DFT results

Task: estimate the PBE result for YCd4SbSO3 (P4mm) (remark: doubtful: the cell and its end members may not have kept one structure).
Answer: alloy formation enthalpy from the P4/mmm parent compounds YCd4SbO4 and YCd4SbS4 49.88 meV/atom